Cd3Be3S4Se2 (P3m1) was studied in PET-OMAD-S (machine-learned potential), where its bulk modulus equals 65 GPa. the calcium tin oxide CaSnO$_{2}$ (P4mm) was studied in LDA, where its electron effective mass equals 0.35 electron masses.